Crystal & Space group & Case & Theory & Remark & Result \\
\hline
Ga6Al2P5Sb3 & R3m & - & PBEsol & - & elastic constant C33 142.9 GPa; elastic constant C44 33.88 GPa; Poisson's ratio (Hill average) 0.257; Vickers hardness (empirical estimate) 5.890 GPa \\
Mg2CdZn3S6 & Cm & neutral S vacancy (next to 3 Mg and 1 Zn), 48-atom cell, from the pure elements & r2SCAN & - & defect formation energy 4.49 eV \\
NbMo3S7Se & Pm & Bi substituting for Mo (next to 6 S), 1 in 6 & r2SCAN & doubtful: it includes the strain energy of another functional's geometry & substitution energy 5.19 eV \\
PbGe$_{2}$Br$_{6}$ & #166 & neutral antisite Pb on the Ge sublattice, relative to the pure elements, supercell of 36 atoms & r2SCAN+rVV10 & doubtful: the cells may differ in a second way, such as a distortion that only some of them made, so their differences needn't come from the stated change & defect formation energy -1.39 eV \\
Fe$_{2}$Rh$_{8}$Zn$_{2}$SnPb$_{3}$ & #139 & - & PBEsol & - & density of states within about 0.4 eV of the Fermi level 0.698 states/eV per atom; spin polarisation near the Fermi level -55.22 %; highest zone-centre vibration of the computed cell 214.6 cm⁻¹; largest spin moment on one atom 3.170 μB; energy of mixing from FeRh4ZnPb2 and FeRh4ZnSn2 in the P4/mmm structure 2.904 meV/atom \\
In$_{2}$Ag$_{2}$Au$_{2}$BiSb & #38 & - & r2SCAN & - & mean distance from Ag to its 9 nearest neighbours 2.974 Å \\
Pt3Ni & Pmmm & (110) surface, 6.6 Å film & HSE12 & - & work function 5.19 eV \\
Mn$_{3}$SnN (manganese tin nitride) & #221 & - & PBEsol & - & lattice constant a 3.817 Å \\